According to r²SCAN, the (110) surface of Nd2NCl3 in Pbcn (ending in half a plane of Cl over Cl) has a surface energy per unit area of 0.37 J/m^2.
At the r2SCAN+rVV10 level, the (001) facet of MnInAlSe₄ in I4̄ (terminated by a half layer of Al, with 2 Se beneath) shows a surface energy per unit area of 0.82 J/m^2.
According to r2SCAN+rVV10, the (110) facet of antiperovskite Sr₃GeO in Pnma (terminated by a half layer of Sr₄Ge₂, with Sr beneath) has a surface energy per unit area of 0.95 J/m^2.
At the r2SCAN+rVV10 level, the (0001) surface of Ta2O3(SeO4)2 in R-3m (ending in O over Se) shows a surface energy per unit area of 0.27 J/m^2.
At the r²SCAN level, the (001) facet of SrCu₂F₈ in I422 (terminated by a half layer of Cu, with 4 F beneath) shows a surface energy per unit area of 0.42 J/m^2.
According to r²SCAN, the (10-10) surface of Ru7B3 in P63mc (ending in Ru over 2 Ru) has a surface energy per unit area of 2.66 J/m^2.
According to r²SCAN, the (010) facet of Y₂Mg₃Ag₂ in C2/m (Y₂Mg₃Ag₂-terminated, with Y₂Mg₃Ag₂ beneath) has a surface energy per unit area of 1.09 J/m^2.
According to r²SCAN, the (001) surface of SrRu2Ge2 in I4/mmm (ending in half a plane of Sr over Ge) has a surface energy per unit area of 1.02 J/m^2.
At the r²SCAN level, the (001) facet of FeNi₃ in C2/m (terminated by a half layer of Ni, with Ni and Fe beneath) shows a surface energy per unit area of 2.54 J/m^2.
According to r²SCAN, the (100) facet of Pb₂UTeO₈ in P2₁/c (terminated by a half layer of Pb, with 2 O beneath) has a surface energy per unit area of 0.36 J/m^2.
At the r²SCAN level, the (001) facet of Zn₃MnSe₄ in I4̄2m (terminated by a half layer of Zn, with 2 Se beneath) shows a surface energy per unit area of 0.56 J/m^2.
At the r²SCAN level, the (0001) facet of NiAs-type TiSb in P6₃/mmc (terminated by a half layer of Sb, with Ti beneath) shows a surface energy per unit area of 1.58 J/m^2.
At the r²SCAN level, the (011̄2) facet of eitelite Na₂Mg(CO₃)₂ (O-terminated, with Na beneath) shows a surface energy per unit area of 0.64 J/m^2.
According to r²SCAN, the (101̄0) facet of Y₃P₂Se in P3̄m1 (terminated by Y (out of YP), with P (out of YP) and YSe beneath) has a surface energy per unit area of 1.44 J/m^2.
At the r²SCAN level, the (110) facet of A15 Ta₃Au (terminated by a half layer of Au, with Ta beneath) shows a surface energy per unit area of 2.63 J/m^2.
At the r2SCAN+rVV10 level, the (01-1) surface of AgBiP2S6 in P-1 (ending in S over S and 2 S) shows a surface energy per unit area of 0.20 J/m^2.